* low quartz SiO2(0001) with 9.7 F per square nanometre, etch step (*O)2SiF2 + F(g) → (*O)SiF3 + *O• (F• breaking the Si-O back bond, from the Si side), in-plane supercell area: 1.44 nm2: r2SCAN+rVV10 zero-point vibrational energy correction to the barrier from the adsorbed state -0.02 eV, zero-point energy correction to the transition-state energy, relative to the separated reactants 0.00 eV, zero-point correction to the adsorption energy before reaction 0.03 eV, ΔE_ZPE for the reaction, from isolated reactants to product 0.03 eV